DFT results

In3GaAsP3 in Pmm2 by AM05 => formation enthalpy -0.24 eV per atom
V3AlC2 (vanadium aluminum carbide) in No. 194 by DFT (PBEsol) => formation enthalpy -0.60 eV per atom
FeCoGa2 intermetallic in No. 26 by SevenNet-0 (machine-learned potential) => formation enthalpy -0.17 eV per atom
Au5Sb (gold antimonide) in No. 155 by PW91 => formation enthalpy 0.06 eV per atom
PtPdS4 in P21/c by LAK (remark: doubtful: it includes the strain energy of another functional's geometry) => formation enthalpy -0.43 eV per atom
Mn5Si3-type Zr5Si3 by DFT-LDA (remark: doubtful: it includes the strain energy of another functional's geometry) => formation enthalpy -0.87 eV per atom; vs expt.: formation enthalpy -613 kJ/mol
PbGe11 (lead germanide) in No. 156 by DFT (PBEsol) => formation enthalpy 0.10 eV per atom
MgZn3S4 (magnesium zinc sulfide) in No. 38 by SCAN (remark: doubtful: it includes the strain energy of another functional's geometry) => formation enthalpy -1.14 eV per atom
PbGe7 (lead germanide) in No. 156 by DFT (PBEsol) => formation enthalpy 0.12 eV per atom
RuNiSn8 in I-4c2 by vdW-DF-cx => formation enthalpy -0.08 eV per atom
MoTiSTe3 in No. 156 by DFT (PBE) (remark: doubtful: it includes the strain energy of another functional's geometry) => formation enthalpy -0.57 eV per atom
In2PAs in No. 160 by DFT (PBE) (remark: doubtful: it includes the strain energy of another functional's geometry) => formation enthalpy -0.22 eV per atom